DFT results

1. freestanding HfO2 membrane with (111) faces and 5 cation layers, derived from the polar oIII polymorph (Pca2_1), polar direction c, surface excess of 4 O per 45 Å² on each side, as peroxo species: r²SCAN+rVV10 (remark: not checked against measurements; the relaxation didn't fully converge; without spin, though a triplet is lower in r2SCAN+rVV10) polar displacement at the film center normalized to the bulk value (along the bulk polar direction) 107 %, in-plane cation–anion polar displacement magnitude δ_∥ at the film center 0.233 angstrom, mid-slab polar offset of cations from anions in the direction of the positive surface 0.204 angstrom
2. freestanding Hf0.5Zr0.5O2 membrane with (011) faces and 8 cation layers, derived from the polar oIII polymorph (Pca2_1), polar c axis, alternating Hf/Zr planes, 2 × (F⁻ added to the positive face, O → F on the negative face) per 37 Å² surface cell: r²SCAN+rVV10 (remark: not checked against measurements; it may have no barrier to the lower form; only metastable) polar displacement at the film center normalized to the bulk value (along the bulk polar direction) 192 %, in-plane cation–anion polar displacement magnitude δ_∥ at the film center 0.382 angstrom, mid-slab polar offset of cations from anions in the direction of the positive surface 0.400 angstrom